Simulation summary

an As dangling bond (backed by two Ga and one Al) with added SH near the interface of Al2O3 on As-terminated GaAs(001) (bottom As-terminated (001) GaAs/Al2O3 interface #2, site 1.0 Å into GaAs) was studied in HISS (remark: one site in one model; the site was built around H, so may be tight; a lower structure may be missing; the passivant also bonds to other atoms; not checked against measurements), where its binding energy of SH (positive for bound) referenced to the free SH radical, E_F at the valence-band maximum of GaAs equals 0.40 eV, its binding energy of SH relative to the free radical (positive = bound), Fermi energy at the GaAs gap centre equals 1.21 eV and its binding energy (bound if positive) w.r.t. the free SH radical, n-type limit with E_F at the CBM of GaAs equals 1.30 eV.